First-principles data

compound, symmetry, functional, result
HgZn5S4Te2, R3, HISS, frequency of the lowest Γ-point optical mode (negative values denote imaginary frequencies) 44.98 cm⁻¹
Fe2CoNiPd4P4, I-42m, r2SCAN-L, E_f -0.50 eV/atom